DFT results

1. α-Al2O3 (R-3c), Cr replacing Al, charge state -1, 4 unpaired electrons: DFT (r2SCAN) dNN(Cr–O) 1.96 Å, radial force constant of the shortest Cr–O pair 10.2 eV/Å², Cr–O distance (2nd to 3rd nearest O atoms) 2.02 Å, Cr–O stretching force constant for the 2nd to 3rd nearest O atoms 6.9 eV/Å², 4th shortest Cr–O interatomic distance 2.06 Å, spring constant along the line from chromium to the 4th closest oxygen atom 4.6 eV/Å²